- NaZnP (P4/nmm, No. 129): DFT (PBEsol) magnetic moment 0.00 μB per atom
- BaSn2S2 (P-3m1, No. 164): r²SCAN+rVV10 magnetic moment 0.00 μB per atom
- Cs2Au3 (Immm): r²SCAN+rVV10 magnetic moment 0.00 μB per atom
- HBO2 (metaboric acid) (C2, No. 5): r²SCAN+D4 magnetic moment 0.00 μB per atom
- TiMoRu2As2 (P-4m2, No. 115): r2SCAN meta-GGA magnetic moment 0.00 μB per atom
- ScZrON (P4/mmm, No. 123): r2SCAN meta-GGA magnetic moment 0.00 μB per atom
- PbY2O2 (I4/mmm, No. 139): r2SCAN meta-GGA magnetic moment 0.00 μB per atom
- Na2ThP2 (P-3m1, No. 164): r²SCAN+rVV10 magnetic moment 0.00 μB per atom
- Co2AlSi3 (P-4m2, No. 115): r2SCAN meta-GGA magnetic moment 0.00 μB per atom
- ZrIBr (P-3m1, No. 164): r²SCAN+rVV10 magnetic moment 0.00 μB per atom
- In2S2Br (C2/m): optB86b-vdW magnetic moment 0.00 μB per atom
- TiPt5Si (P4/mmm, No. 123): DFT (PBEsol) magnetic moment 0.00 μB per atom
- NbPSe (Immm, No. 71): HSE06 hybrid DFT magnetic moment 0.00 μB per atom
- AgAu3Bi2 (R-3m, No. 166): r2SCAN meta-GGA magnetic moment 0.00 μB per atom
- V4Ga3Al9 (Pmm2): r2SCAN meta-GGA magnetic moment 0.00 μB per atom
- Na3SrNiGe (P21/m): r2SCAN meta-GGA (remark: the magnetic order is undecided) magnetic moment 0.00 μB per atom
- Sr2Pt (R-3m, No. 166): DFT (PBEsol) magnetic moment 0.00 μB per atom
- LiScBe2Ge2 (P6_3/mmc, No. 194): r2SCAN meta-GGA magnetic moment 0.00 μB per atom
- Sc3AlH (Pm-3m, No. 221): r2SCAN meta-GGA magnetic moment 0.49 μB per atom
- Zr3Te4 (P-3m1, No. 164): r²SCAN+D4 magnetic moment 0.00 μB per atom
- FeP4 (C2221): r2SCAN meta-GGA magnetic moment 0.00 μB per atom
- Ca3Ga4Ge (I4/mcm, No. 140): r2SCAN meta-GGA magnetic moment 0.00 μB per atom
- Na3Ge3AsP2 (R3m, No. 160): r2SCAN meta-GGA magnetic moment 0.00 μB per atom
- KAg3Se2 (C2/m, No. 12): HSE06 hybrid DFT magnetic moment 0.00 μB per atom
- Ti2O3(OH)2·2H2O (Fmm2, No. 42): r²SCAN+rVV10 magnetic moment 0.00 μB per atom
- SrPt2Al2 (I4/mmm, No. 139): r2SCAN meta-GGA magnetic moment 0.00 μB per atom
- NbN (niobium nitride) (Fm-3m, No. 225): r²SCAN+rVV10 magnetic moment 0.00 μB per atom
- ScSbO4 (P2/c): r2SCAN meta-GGA magnetic moment 0.00 μB per atom
- NaOsAlH6 (R3, No. 146): r2SCAN meta-GGA magnetic moment 0.00 μB per atom
- La2MgTl (Fm-3m, No. 225): r2SCAN meta-GGA magnetic moment 0.00 μB per atom
- LiIr2Sb (I4/mmm, No. 139): r2SCAN meta-GGA magnetic moment 0.00 μB per atom
- Ba3GeS4 (Cm, No. 8): r2SCAN meta-GGA magnetic moment 0.00 μB per atom